1. CoMg2Sr3O6 (C2): rev-vdW-DF2 (remark: doubtful: it includes the strain energy of another functional's geometry) mixing enthalpy with respect to P3121 SrMgO2 and P3121 SrCoO2 10.00 meV per atom